Calculated properties

| Formula | Symmetry | Functional | E_f [eV/atom] |
|---|---|---|---|
| Ca4Zn3HgAs4 | P1 | MACE-MPA-0 (machine-learned potential) | -0.7 |